When an intermediate in the gas-phase ligand-exchange reaction NbCl5 + AlH3 → NbHCl4 + AlH2Cl (singlet, both breaking and forming bonds present) is calculated with ωB97M-V//ωB97X-D3(BJ) (remark: not checked against measurements), the ΔH(298 K) relative to separated reactants is -129.3 kJ mol⁻¹.